crystal & space group & case & theory & remark & computed band gap [eV] \\
\hline
HfTiSe4 & No. 74 & (110) surface plane, 10.3 Å film & HISS & - & 1.26 \\
NbAuAl & No. 187 & (11-20) surface plane, 6.6 Å film & HSE06 & - & 0.00 \\
LiAgBi2ZrO4Se2 & No. 119 & - & HSE06 & - & 1.62 \\
SrZn3 & No. 166 & (11-20) surface plane, 8.6 Å film & HSE06 & - & 0.00 \\
Ta2SnO6 & C2/m & (110) surface, 3.5 Å film & PBEsol & doubtful: the cell's symmetry or starting geometry may have kept it from a lower structure & 2.54 \\
MnGaAl & Amm2 & - & PBEsol & - & 0.00 \\
Zn5S2SeTe2 & No. 119 & (100) surface plane, 8.1 Å film & r2SCAN & - & 1.89 \\
Co4NiCu & No. 156 & (11-20) surface plane, 6.1 Å film & r2SCAN & - & 0.00 \\